Compound; Case; Functional; Remark; Ground-state partial charge on Hf from Bader analysis [e]; Final-state Bader charge of Hf, including the core-hole charge [e]
hydroxylated monoclinic HfO2(-111), with 2.3 terminal OH and 2.3 bridging OH per nm²; "surface Hf atom (bonded to 6 O, and to O of the adsorbate; 1.8 Å below the adsorbate-free surface's top heavy atom; one of 2 alike) beside reacted HCOOH (split into CHO2 (on Hf) and H (on O)), coverage 0.76 per nm²"; r2SCAN on r2SCAN+rVV10 geometries; other products may be lower; 2.67; 2.81